Simulation summary

titanium nitride (TiN) (space group Fm-3m, cubic), decohesion at a (100) layer of scandium atoms substituting for titanium, Sc sheet, 2.79 per nm² or 1 per 4 primitive cells of the plane, charge-balanced cell, separation between atomic planes 2.12 Å apart, outermost atoms Ti and N on either side
functional: RPBE on rescaled r²SCAN geometries
remark: not checked against measurements
change in the relaxed work of separation per Sc atom (its segregation energy from the crystal to the new surface, negative if it embrittles): -0.31 eV
relative change in the relaxed work of separation (from the pure crystal's): -6.7 %
relaxed work of separation (both faces together): 1.908 J/m²